Computed values

α-cristobalite SiO2(101) with 4.9 single silanols per nm², reaction O-GaEt2* + N2O → O-GaEt(OEt)* + N2 (oxidant's insertion; following O-H* + GaEt3 → O-GaEt2* + C2H6; the grafted Ga is bonded to one O and one OH of the surface), 1.63 nm² cell | RPBE//r2SCAN+rVV10 (remark: not checked against measurements) | reaction barrier with respect to the adsorbed initial state 1.72 eV | transition-state energy relative to the separated reactants 1.85 eV | activation barrier for the reverse reaction, starting from the adsorbed products 4.54 eV | overall activation energy (maximum energy increase from any state to any later state, including desorption) 1.85 eV